We ran r²SCAN+rVV10 shifted to the HSE06 gap on C8H16Au2N8Pt (P-1) and found that its computed absorption onset relative to the band gap is 0.03 eV, its direct optical absorption onset E_onset at 10 μm⁻¹ is 2.78 eV, its 589 nm absorption coefficient due to k-conserving transitions is 0.00 per μm and its photovoltaic efficiency limit of a 0.5 μm film from direct optical transitions is 7.7 %. We ran r²SCAN shifted to the HSE06 gap on NaCdSbS3 (C2/c) and found that its computed absorption onset relative to the band gap is 0.30 eV, its direct optical absorption onset E_onset at 10 μm⁻¹ is 3.02 eV, its 589 nm absorption coefficient due to k-conserving transitions is 0.00 per μm and its photovoltaic efficiency limit of a 0.5 μm film from direct optical transitions is 8.1 %. We ran r²SCAN+rVV10 shifted to the HSE06 gap on Rb2Y2PaSe6 (C2/m) and found that its computed absorption onset relative to the band gap is 0.03 eV, its direct optical absorption onset E_onset at 10 μm⁻¹ is 4.37 eV, its 589 nm absorption coefficient due to k-conserving transitions is 0.00 per μm and its photovoltaic efficiency limit of a 0.5 μm film from direct optical transitions is 13.8 %. When BaSnS2 (Pm) is calculated with r²SCAN+rVV10 shifted to the HSE06 gap, the computed absorption onset relative to the band gap is 0.04 eV, the direct optical absorption onset E_onset at 10 μm⁻¹ is 2.21 eV, the 589 nm absorption coefficient due to k-conserving transitions is 8.0 per μm and the photovoltaic efficiency limit of a 0.5 μm film from direct optical transitions is 31.3 %. When Sr4Fe3WO12 (P4/mmm) is calculated with r²SCAN+U shifted to the HSE06 gap, the computed absorption onset relative to the band gap is 0.22 eV, the direct optical absorption onset E_onset at 10 μm⁻¹ is 1.55 eV, the 589 nm absorption coefficient due to k-conserving transitions is 15 per μm and the photovoltaic efficiency limit of a 0.5 μm film from direct optical transitions is 24.8 %. We ran r²SCAN+rVV10 shifted to the HSE06 gap on AgAuAl2Te4 (I-4) and found that its computed absorption onset relative to the band gap is 0.18 eV, its direct optical absorption onset E_onset at 10 μm⁻¹ is 2.63 eV, its 589 nm absorption coefficient due to k-conserving transitions is 3.5 per μm and its photovoltaic efficiency limit of a 0.5 μm film from direct optical transitions is 25.3 %. We ran r²SCAN+rVV10 shifted to the HSE06 gap on Sr2InSe4 (P-1) and found that its computed absorption onset relative to the band gap is 0.09 eV, its direct optical absorption onset E_onset at 10 μm⁻¹ is 3.33 eV, its 589 nm absorption coefficient due to k-conserving transitions is 1.2 per μm and its photovoltaic efficiency limit of a 0.5 μm film from direct optical transitions is 20.1 %. When KLi2Bi (Pmmn) is calculated with r²SCAN shifted to the HSE06 gap with spin–orbit coupling, the computed absorption onset relative to the band gap is 0.19 eV, the direct optical absorption onset E_onset at 10 μm⁻¹ is 2.05 eV, the 589 nm absorption coefficient due to k-conserving transitions is 12 per μm and the photovoltaic efficiency limit of a 0.5 μm film from direct optical transitions is 14.2 %. We ran r²SCAN+rVV10 shifted to the HSE06 gap on yttrium(III) telluride (P21/m) and found that its computed absorption onset relative to the band gap is 0.54 eV, its direct optical absorption onset E_onset at 10 μm⁻¹ is 2.25 eV, its 589 nm absorption coefficient due to k-conserving transitions is 3.7 per μm and its photovoltaic efficiency limit of a 0.5 μm film from direct optical transitions is 20.5 %. We ran r²SCAN+rVV10 shifted to the HSE06 gap on BiTeAt (P3m1) and found that its computed absorption onset relative to the band gap is 0.08 eV, its direct optical absorption onset E_onset at 10 μm⁻¹ is 1.94 eV, its 589 nm absorption coefficient due to k-conserving transitions is 16 per μm and its photovoltaic efficiency limit of a 0.5 μm film from direct optical transitions is 29.4 %. We ran r²SCAN+rVV10 shifted to the HSE06 gap on CuCdAlTe3 (Cm) and found that its computed absorption onset relative to the band gap is 0.25 eV, its direct optical absorption onset E_onset at 10 μm⁻¹ is 2.80 eV, its 589 nm absorption coefficient due to k-conserving transitions is 3.3 per μm and its photovoltaic efficiency limit of a 0.5 μm film from direct optical transitions is 25.3 %. We ran r²SCAN shifted to the HSE06 gap on DyAgZrS4 (Imma) (remark: 4f levels left out) and found that its computed absorption onset relative to the band gap is 0.26 eV, its direct optical absorption onset E_onset at 10 μm⁻¹ is 2.95 eV, its 589 nm absorption coefficient due to k-conserving transitions is 3.4 per μm and its photovoltaic efficiency limit of a 0.5 μm film from direct optical transitions is 23.8 %. When hexagonal Na3Sb (P63/mmc) is calculated with r²SCAN+rVV10 shifted to the HSE06 gap, the computed absorption onset relative to the band gap is 0.08 eV, the direct optical absorption onset E_onset at 10 μm⁻¹ is 2.22 eV, the 589 nm absorption coefficient due to k-conserving transitions is 6.8 per μm and the photovoltaic efficiency limit of a 0.5 μm film from direct optical transitions is 29.1 %. We ran r²SCAN+rVV10 shifted to the HSE06 gap on 2H-tungsten diselenide and found that its computed absorption onset relative to the band gap is 0.44 eV, its direct optical absorption onset E_onset at 10 μm⁻¹ is 2.12 eV, its 589 nm absorption coefficient due to k-conserving transitions is 9.0 per μm and its photovoltaic efficiency limit of a 0.5 μm film from direct optical transitions is 17.3 %. We ran r²SCAN shifted to the HSE06 gap on KPd2S3 (R-3m) and found that its computed absorption onset relative to the band gap is 0.04 eV, its direct optical absorption onset E_onset at 10 μm⁻¹ is 2.08 eV, its 589 nm absorption coefficient due to k-conserving transitions is 13 per μm and its photovoltaic efficiency limit of a 0.5 μm film from direct optical transitions is 25.7 %. We ran r²SCAN shifted to the HSE06 gap with spin–orbit coupling on demicheleite-(Br) (bismuth sulfobromide) (Pnma) and found that its computed absorption onset relative to the band gap is 0.14 eV, its direct optical absorption onset E_onset at 10 μm⁻¹ is 2.61 eV, its 589 nm absorption coefficient due to k-conserving transitions is 0.00 per μm and its photovoltaic efficiency limit of a 0.5 μm film from direct optical transitions is 17.0 %. We ran r²SCAN shifted to the HSE06 gap on CuBeP (P4/nmm) and found that its computed absorption onset relative to the band gap is 0.77 eV, its direct optical absorption onset E_onset at 10 μm⁻¹ is 2.58 eV, its 589 nm absorption coefficient due to k-conserving transitions is 1.8 per μm and its photovoltaic efficiency limit of a 0.5 μm film from direct optical transitions is 12.8 %. When CsRbPb2Sb2 (P3m1) is calculated with r²SCAN shifted to the HSE06 gap with spin–orbit coupling, the computed absorption onset relative to the band gap is 0.04 eV, the direct optical absorption onset E_onset at 10 μm⁻¹ is 1.24 eV, the 589 nm absorption coefficient due to k-conserving transitions is 28 per μm and the photovoltaic efficiency limit of a 0.5 μm film from direct optical transitions is 6.4 %. When Sr2Cr2O7 (P-1) is calculated with r²SCAN+U shifted to the HSE06 gap, the computed absorption onset relative to the band gap is 0.07 eV, the direct optical absorption onset E_onset at 10 μm⁻¹ is 2.48 eV, the 589 nm absorption coefficient due to k-conserving transitions is 0.00 per μm and the photovoltaic efficiency limit of a 0.5 μm film from direct optical transitions is 14.0 %. We ran r²SCAN+rVV10 shifted to the HSE06 gap on CsHg2VBr8 (P-1) and found that its computed absorption onset relative to the band gap is 0.75 eV, its direct optical absorption onset E_onset at 10 μm⁻¹ is 3.85 eV, its 589 nm absorption coefficient due to k-conserving transitions is 0.00 per μm and its photovoltaic efficiency limit of a 0.5 μm film from direct optical transitions is 3.7 %. We ran r²SCAN shifted to the HSE06 gap on MgGeIrO6 (P-31c) and found that its computed absorption onset relative to the band gap is 0.08 eV, its direct optical absorption onset E_onset at 10 μm⁻¹ is 1.82 eV, its 589 nm absorption coefficient due to k-conserving transitions is 31 per μm and its photovoltaic efficiency limit of a 0.5 μm film from direct optical transitions is 28.3 %. When C19H13N (C2/c) is calculated with r²SCAN+rVV10 shifted to the HSE06 gap, the computed absorption onset relative to the band gap is 0.04 eV, the direct optical absorption onset E_onset at 10 μm⁻¹ is 2.71 eV, the 589 nm absorption coefficient due to k-conserving transitions is 0.00 per μm and the photovoltaic efficiency limit of a 0.5 μm film from direct optical transitions is 9.5 %. We ran r²SCAN+rVV10 shifted to the HSE06 gap on RbNaAsH (P3m1) and found that its computed absorption onset relative to the band gap is 0.31 eV, its direct optical absorption onset E_onset at 10 μm⁻¹ is 2.83 eV, its 589 nm absorption coefficient due to k-conserving transitions is 5.0 per μm and its photovoltaic efficiency limit of a 0.5 μm film from direct optical transitions is 20.8 %. We ran r²SCAN+U shifted to the HSE06 gap on Sr2MnSnO6 (P4/mmm) and found that its computed absorption onset relative to the band gap is 0.56 eV, its direct optical absorption onset E_onset at 10 μm⁻¹ is 2.32 eV, its 589 nm absorption coefficient due to k-conserving transitions is 0.055 per μm and its photovoltaic efficiency limit of a 0.5 μm film from direct optical transitions is 13.0 %.